Calculated properties

r2SCAN with spin–orbit coupling run on AlZn2AsO6 (space group C2/c, #15), free holes finished: Seebeck coefficient α for a doping density of 1e+18/cm³ at 900 K = 850 uV/K, Seebeck coefficient α for a doping density of 1e+19/cm³ at 900 K = 652 uV/K, Seebeck coefficient α for a doping density of 1e+20/cm³ at 900 K = 454 uV/K, Seebeck coefficient α for a doping density of 1e+21/cm³ at 900 K = 255 uV/K